monoclinic hafnium dioxide, Mg_Hf–C_O center, charge +1, spin 1/2, on the O site with 3 Hf at a mean 2.08 Å, about C1 symmetry, nucleus: Hf with 7 O at 2.01 to 2.27 Å and 1 C at 2.66 Å, 2.66 Å from the atom with the most spin by PBEsol on HSE06 geometries -> integrated spin magnetization in the atom's Voronoi volume 0.012 electrons